We ran r2SCAN+U+rVV10 on K<sub>2</sub>Cu<sub>7</sub>Sn<sub>2</sub>O<sub>12</sub> (C2/m) and found that its formation energy is -1.17 eV/atom.

When MgPd3Te4 (P-3m1) is calculated with DFT-PBEsol, the theoretical density is 8.03 g/cm^3, the energy above the convex hull of competing phases is 53 meV atom⁻¹ and the DOS at the Fermi level is 0.50 per eV per atom.